Computed values

Compound, Space group, Functional, Result
TiLi₂, No. 194, PBE, calculated energy gap 0.00 eV
WReS₂Se₂, No. 156, optB88-vdW, E_f -0.53 eV per atom